Calculated properties

| crystal | case | method | remark | result |
|---|---|---|---|---|
| O interstitial defect in amorphous InGaZnO4 | at a site where it rests at charge 0 as a peroxide ion, with O bonded to Ga at 2.00 Å, Zn at 2.28 Å, and O bonded to Ga at 1.93 Å, Zn at 2.14 Å, In at 2.43 Å | DD-PBE0 | a learned potential made the glass; not checked against measurements, and a related check on crystals missed; a single hole may be bound too weakly; one site in one model; includes a lasting rearrangement of the glass; a lower form of another sort isn't counted | effective correlation energy U -1.39 eV |
| oxygen interstitial (O_i) in a-In-Ga-Zn-O with In:Ga:Zn = 1:3:2 | peroxide-type site, coordination in charge state 0: O_a (Ga 1.92 Å, Zn 2.12 Å), O_b (Ga 1.89 Å, Zn 2.00 Å) | HSE06 | a learned potential made the glass; not checked against measurements, and a related check on crystals missed; a single hole may be bound too weakly; one site in one model | effective correlation energy U -0.76 eV |
| near-interface O vacancy in Al2O3/Al0.25Ga0.75N(0001) | 2.7 Å deep in a-Al2O3 on Ga-face Al0.25Ga0.75N (0001), interface 1, 4 Al neighbours | HSE06 | one site in one model; includes a wider rearrangement of the stack; not converged with the cell's size; a lower structure may be missing; this method missed its lab check | disproportionation energy U_eff for 2 D^q → D^(q+1) + D^(q−1), q = +1 -1.68 eV |
| defect of charge +2 consisting of holes self-trapped as a peroxide in an amorphous oxide of indium, gallium and zinc in the atomic ratio 2:1:1 | in the few-Å vicinity of a VBM O atom, initially threefold coordinated (Zn 1.92 Å, In 2.06 Å, In 2.13 Å) | HSE06 (relaxed in HSE06) | a learned potential made the glass; not checked against measurements, and a related check on crystals missed; one site in one model | effective correlation energy U -0.50 eV |
| near-interface hydrogen interstitial in SiO2/4H-SiC(1-100) | site in a-SiO2 at 0.9 Å from interface no. 1, coordinated by 1 O in the +1 state and by 1 O in the -1 state | HISS | one site in one model; the H stays a proton, with its electrons on the stack's own atoms; the same calculation in HSE06 missed its lab check | disproportionation energy U_eff for 2 D^q → D^(q+1) + D^(q−1), q = 0 0.14 eV |
| O_i defect in amorphous Ga-Zn oxide, cation ratio Ga:Zn = 5:1 | peroxide-type site, coordination in charge state 0: O_a (Ga 1.88 Å, Zn 2.33 Å), O_b (Ga 1.96 Å, Zn 2.05 Å) | HISS | a learned potential made the glass; not checked against measurements, and a related check on crystals missed; a single hole may be bound too weakly; one site in one model | effective correlation energy U -0.81 eV |
| defect of charge +2 consisting of holes self-trapped as a peroxide in an amorphous oxide of indium, gallium and zinc in the atomic ratio 1:1:2 | on atoms within a few Å of an O site at the top of the valence band, originally bonded to Zn at 1.95 Å, Zn at 2.02 Å, In at 2.12 Å, In at 2.35 Å | HSE06 (relaxed in HSE06) | a learned potential made the glass; not checked against measurements, and a related check on crystals missed; one site in one model | effective correlation energy U -1.20 eV |
| amorphous gallium zinc oxide (Ga:Zn = 1:1) with self-trapped holes forming a peroxide defect of charge +2 | on atoms up to a few Å from a valence-band-edge O atom initially bound to Zn (1.90 Å), Zn (1.91 Å) and Zn (1.93 Å) | DD-PBE0 | a learned potential made the glass; not checked against measurements, and a related check on crystals missed; a single hole may be bound too weakly; one site in one model | effective correlation energy U -0.62 eV |
| oxygen interstitial (O_i) in a-In-Ga-Zn-O with In:Ga:Zn = 2:3:1 | at a site where it rests at charge 0 as a peroxide ion, with O bonded to In at 2.12 Å, In at 2.19 Å, and O bonded to Ga at 2.00 Å, Ga at 2.03 Å | HSE06 (relaxed in HSE06) | a learned potential made the glass; not checked against measurements, and a related check on crystals missed; one site in one model | effective correlation energy U -0.57 eV |
| interstitial O near the interface of amorphous HfO2 on amorphous SiO2 | 1.8 Å into the amorphous HfO2 from interface 2, bonded to 4 Hf at charge +2, bonded to 2 Hf + 1 Si at charge -2 | TASK | one site in one model; includes a wider rearrangement of the stack; the defect moves or rebonds away from this site; not converged with the cell's size; its depth differs with its charge; the same calculation in HSE06 missed its lab check | disproportionation energy U_eff for 2 D^q → D^(q+1) + D^(q−1), q = -1 0.08 eV |
| interstitial H near the interface of SiO2 on Si0.75Ge0.25(001) strained to Si | 1.9 Å into the amorphous SiO2 from interface 2, bonded to 1 O at charge +1, bonded to 1 Si at charge -1 | HISS | one site in one model; a lower state of another sort isn't counted; the H stays a proton, with its electrons on the stack's own atoms; its depth differs with its charge; the same calculation in HSE06 missed its lab check | disproportionation energy U_eff for 2 D^q → D^(q+1) + D^(q−1), q = 0 -0.23 eV |
| O_i defect in amorphous In-Zn oxide, cation ratio In:Zn = 2:1 | site forming a peroxide in charge state 0, one O bonded to Zn (2.08 Å) and two In (2.18 and 2.44 Å), the other to two In (2.26 and 2.27 Å) | HISS | a learned potential made the glass; not checked against measurements, and a related check on crystals missed; a single hole may be bound too weakly; one site in one model; includes a lasting rearrangement of the glass | effective correlation energy U -1.35 eV |
| O-vacancy defect near the interface of an amorphous HfO2 film on amorphous In2O3 | layer: amorphous In2O3, distance from interface 1: 6.5 Å, bonded atoms: 4 In | HSE06 | one site in one model; a charge may be bound only by the small cell; a lower structure may be missing; this method missed its lab check | disproportionation energy U_eff for 2 D^q → D^(q+1) + D^(q−1), q = +1 -0.05 eV |
| an O vacancy near the interface of amorphous Al2O3 on amorphous In3GaZn2O8 | 0.6 Å into the amorphous In3GaZn2O8 from interface 2, at a site bonded to 1 Al + 1 Ga + 1 In | HSE06 | one site in one model; not converged with the cell's size; a lower structure may be missing; this method missed its lab check | disproportionation energy U_eff for 2 D^q → D^(q+1) + D^(q−1), q = +1 -0.69 eV |
| O_i defect in amorphous In-Zn oxide, cation ratio In:Zn = 5:1 | site that forms a peroxide in charge state 0, with one O bonded to In at 2.11 and 2.27 Å and the other to Zn at 2.15 Å and In at 2.23 and 2.23 Å | HSE06 (relaxed in HSE06) | a learned potential made the glass; not checked against measurements, and a related check on crystals missed; one site in one model | effective correlation energy U -0.94 eV |
| N on O's site in amorphous In-Ga-Zn oxide (In:Ga:Zn = 3:1:1) | at an O site originally bonded to In at 2.09 Å, In at 2.12 Å, In at 2.15 Å | HISS | a learned potential made the glass; not checked against measurements, and a related check on crystals missed; a single hole may be bound too weakly; one site in one model | effective correlation energy U 1.13 eV |
| O-vacancy defect near the interface of an amorphous Al2O3 film on amorphous InGaZn4O7 | at a depth of 5.0 Å in amorphous InGaZn4O7 from interface 2, with 1 Ga, 3 In and 1 Zn nearest neighbors | HISS | one site in one model; not converged with the cell's size; a lower structure may be missing; the same calculation in HSE06 missed its lab check | disproportionation energy U_eff for 2 D^q → D^(q+1) + D^(q−1), q = +1 -0.37 eV |
| nitrogen incorporated in place of oxygen in an amorphous oxide of In, Ga and Zn in the atomic ratio 5:1:3 | at the oxygen site bound to zinc at 1.91 and 1.98 Å and to indium at 2.16 and 2.23 Å prior to defect formation | r²SCAN | a learned potential made the glass; not checked against measurements, and a related check on crystals missed; a single hole may be bound too weakly; one site in one model | effective correlation energy U -0.12 eV |
| H interstitial near the amorphous HfO2/amorphous In3GaZn2O8 interface | z = 6.2 Å into a-HfO2 (z = 0 at interface 2), nearest bonded atoms 1 O at q = +1 and 3 Hf at q = -1 | HISS | one site in one model; the H stays a proton, with its electrons on the stack's own atoms; a charge may be bound only by the small cell; the same calculation in HSE06 missed its lab check | disproportionation energy U_eff for 2 D^q → D^(q+1) + D^(q−1), q = 0 -4.27 eV |
| N on O's site in amorphous In-Ga-Zn oxide (In:Ga:Zn = 1:2:1) | at an O site originally bonded to Zn at 1.93 Å, Zn at 1.94 Å, Zn at 2.01 Å, Ga at 2.02 Å | r²SCAN | a learned potential made the glass; not checked against measurements, and a related check on crystals missed; a single hole may be bound too weakly; one site in one model | effective correlation energy U 0.49 eV |
| missing germanium atom near the interface of pseudomorphic Si0.75Ge0.25 on Si(001) | 4.9 Å deep in Si0.75Ge0.25 from interface 1, site coordinated by 1 Ge and 3 Si | HISS | one site in one model; the same calculation in HSE06 missed its lab check | disproportionation energy U_eff for 2 D^q → D^(q+1) + D^(q−1), q = +1 0.24 eV; disproportionation energy U_eff for 2 D^q → D^(q+1) + D^(q−1), q = 0 0.57 eV; disproportionation energy U_eff for 2 D^q → D^(q+1) + D^(q−1), q = -1 0.37 eV |
| nitrogen incorporated in place of oxygen in an amorphous oxide of In, Ga and Zn in the atomic ratio 4:1:1 | site-averaged | HSE06 | a learned potential made the glass; not checked against measurements, and a related check on crystals missed; a single hole may be bound too weakly | effective correlation energy U 0.08 eV |
| vacant O site near the junction of Si4O5N2 with the (001) surface of Si | layer: amorphous Si4O5N2, distance from interface 1: 2.8 Å, bonded atoms: 2 Si | r²SCAN | one site in one model; includes a wider rearrangement of the stack; not converged with the cell's size; the same calculation in HSE06 missed its lab check | disproportionation energy U_eff for 2 D^q → D^(q+1) + D^(q−1), q = +1 -0.34 eV |
| interstitial O in amorphous In-Ga-Zn oxide (In:Ga:Zn = 3:2:1) | at a site where it rests at charge 0 as a peroxide ion, with O bonded to In at 2.12 Å, In at 2.18 Å, and O bonded to In at 2.19 Å, In at 2.25 Å | HSE06 (relaxed in HSE06) | a learned potential made the glass; not checked against measurements, and a related check on crystals missed; one site in one model; includes a lasting rearrangement of the glass | effective correlation energy U -0.73 eV |
| oxygen interstitial (O_i) in a-In-Ga-Zn-O with In:Ga:Zn = 1:1:4 | where, in charge state 0, a peroxide bond joins an O lying 2.00 Å from Zn and 2.23 Å from In to an O lying 1.97 and 1.98 Å from two Zn atoms | DD-PBE0 | a learned potential made the glass; not checked against measurements, and a related check on crystals missed; a single hole may be bound too weakly; one site in one model; includes a lasting rearrangement of the glass; a lower form of another sort isn't counted | effective correlation energy U -0.62 eV |
| N on O's site in amorphous Ga-Zn oxide (Ga:Zn = 1:5) | at an O site originally bonded to Zn at 1.89 Å, Zn at 1.94 Å, Zn at 1.96 Å, Zn at 2.19 Å | r²SCAN | a learned potential made the glass; not checked against measurements, and a related check on crystals missed; a single hole may be bound too weakly; one site in one model | effective correlation energy U 0.37 eV |
| O interstitial defect in amorphous In2O3 | where at net charge 0 the defect is a peroxide dumbbell, its two O ends bound to In at 2.13/2.21 Å and 2.18/2.28 Å respectively | HSE06 (relaxed in HSE06) | a learned potential made the glass; not checked against measurements, and a related check on crystals missed; one site in one model | effective correlation energy U -0.91 eV |
| Ga vacancy near the interface of Al2O3 on GaN(0001) | 6.1-Å depth in GaN relative to interface 1, (0001) (Ga-polar) GaN face adjoining Al2O3, bonded to 4 N atoms | TASK | one site in one model; the defect moves or rebonds away from this site; the same calculation in HSE06 missed its lab check | disproportionation energy U_eff for 2 D^q → D^(q+1) + D^(q−1), q = +3 1.20 eV |
| nitrogen incorporated in place of oxygen in an amorphous oxide of In, Ga and Zn in the atomic ratio 1:4:1 | site: O, original bonds: O–Ga 1.80 Å, O–Ga 1.81 Å, O–Ga 2.03 Å | HSE06 (relaxed in HSE06) | a learned potential made the glass; not checked against measurements, and a related check on crystals missed; one site in one model; includes a lasting rearrangement of the glass | effective correlation energy U 0.07 eV |
| interstitial H near the interface of HfO2 on In-terminated InP(001) | 0.1 Å into the amorphous HfO2 from interface 2, the lower cation-terminated (001) face of InP against HfO2, bonded to 1 O at charge +1, bonded to 1 O at charge -1 | HSE06 | one site in one model; includes a wider rearrangement of the stack; the H stays a proton, with its electrons on the stack's own atoms; this method missed its lab check | disproportionation energy U_eff for 2 D^q → D^(q+1) + D^(q−1), q = 0 -0.75 eV |
| H interstitial near the amorphous Al2O3/amorphous InGaZnO4 interface | z = 5.2 Å into a-Al2O3 (z = 0 at interface 2), nearest bonded atoms 1 O at q = +1 and 1 Al at q = -1 | HSE06 | one site in one model; this method missed its lab check | disproportionation energy U_eff for 2 D^q → D^(q+1) + D^(q−1), q = 0 -3.65 eV |
| single nitrogen vacancy near the interface of fully strained Al0.25Ga0.75N on (0001)-oriented GaN | depth 1.6 Å in GaN, interface 1 = Ga-polar (0001) GaN meeting Al0.25Ga0.75N, 4 Ga nearest neighbours | r²SCAN | one site in one model; the same calculation in HSE06 missed its lab check | disproportionation energy U_eff for 2 D^q → D^(q+1) + D^(q−1), q = +2 -0.03 eV; disproportionation energy U_eff for 2 D^q → D^(q+1) + D^(q−1), q = +1 2.53 eV; disproportionation energy U_eff for 2 D^q → D^(q+1) + D^(q−1), q = 0 0.16 eV |